Simulation summary

Compound	Symmetry	Case	Functional	Remark	Result
LaRuSi$_{2}$	P2$_{1}$/m	Pt substitutional on Ru, sublattice concentration 1/8	r²SCAN+SOC	-	density of states within about 0.4 eV of the Fermi level 0.370 states/eV per atom
S$_{2}$Te$_{2}$VW	P$\bar{6}$m2	Sb substitutional on vanadium, sublattice concentration 1/4	DFT (PBEsol)	-	density of states within about 0.4 eV of the Fermi level 0.514 states/eV per atom; spin polarisation near the Fermi level 2.74 %; net spin moment of the cell 2.811 μB; largest spin moment on one atom 0.991 μB
Al$_{4}$CuLa$_{2}$Pd$_{3}$	P$\bar{4}$m2	-	DFT (PBEsol)	-	density of states within about 0.4 eV of the Fermi level 0.720 states/eV per atom
AlS$_{8}$Ta$_{4}$	I$\bar{4}$m2	-	DFT (r2SCAN)	-	density of states within about 0.4 eV of the Fermi level 0.441 states/eV per atom
Co$_{4}$Ge$_{4}$Zr$_{3}$	Immm	-	hybrid DFT (HSE06)	-	density of states within about 0.4 eV of the Fermi level 0.388 states/eV per atom
CoO$_{6}$PbRu	P312	-	optB86b-vdW	-	density of states within about 0.4 eV of the Fermi level 0.570 states/eV per atom; spin polarisation near the Fermi level 12.34 %; largest spin moment on one atom 0.659 μB
C$_{3}$Cu$_{2}$S$_{3}$	P$\bar{1}$	Zn substitutional on Cu (site 3 of 3), sublattice concentration 1/8	DFT (r2SCAN)	doubtful: the average over energy may be far from the value at the Fermi level itself, and can even change the other way	density of states within about 0.4 eV of the Fermi level 0.152 states/eV per atom
Al$_{2}$Co$_{3}$Hf	P$\bar{3}$m1	-	BEEF-vdW	-	density of states within about 0.4 eV of the Fermi level 0.507 states/eV per atom; spin polarisation near the Fermi level 35.36 %; largest spin moment on one atom 0.583 μB
BiGaPt$_{5}$	P4/mmm	As substitutional on Bi, sublattice concentration 1/4	HSEsol	-	density of states within about 0.4 eV of the Fermi level 0.182 states/eV per atom
Fe$_{7}$MnNi$_{3}$Pt$_{3}$	P4mm	-	WC	-	density of states within about 0.4 eV of the Fermi level 0.871 states/eV per atom; spin polarisation near the Fermi level -32.33 %; largest spin moment on one atom 2.958 μB
Ge$_{2}$Hf$_{3}$	P4/mbm	Ir substitutional on Ge, sublattice concentration 1/12	DFT (r2SCAN)	-	density of states within about 0.4 eV of the Fermi level 0.628 states/eV per atom
Ru3Co3Ge2Si4	Amm2	neutral Co-on-Si antisite (next to 4 Co, 2 Ge, 4 Ru and 4 Si), 36-atom cell	DFT (r2SCAN)	-	density of states within about 0.4 eV of the Fermi level 0.323 states/eV per atom; spin polarisation near the Fermi level 38.31 %; net spin moment of the cell 10.13 μB; largest spin moment on one atom 1.823 μB
Ga$_{3}$La$_{2}$Pt$_{4}$Zn	P$\bar{4}$m2	-	DFT (PBEsol)	-	density of states within about 0.4 eV of the Fermi level 0.622 states/eV per atom
AlB2-type HfB2	P6/mmm	Cr substituting for Hf, 12.5% Cr	rVV10	-	density of states within about 0.4 eV of the Fermi level 0.217 states/eV per atom
L21 Cu$_{2}$GaSc	-	-	BLYP	-	density of states within about 0.4 eV of the Fermi level 0.359 states/eV per atom
Y2Nb3C4	C2/m	-	DFT (PBEsol)	-	density of states within about 0.4 eV of the Fermi level 0.343 states/eV per atom